{"formula": "protolytic elimination of CH4 from Sn(CH3)F3 + HF to form SnF4 in the gas phase", "xc": "ωB97X-D3(BJ)", "newly formed Sn–F bond distance in product 1 [Å]": 1.88, "MBO(Sn–F) for the new bond in the first product": 0.91, "Hirshfeld stockholder charge on the first product's tin atom [e]": 0.98, "newly formed H–C bond distance in product 2 [Å]": 1.10, "H–C Mayer bond order in the second product (new bond)": 1.00}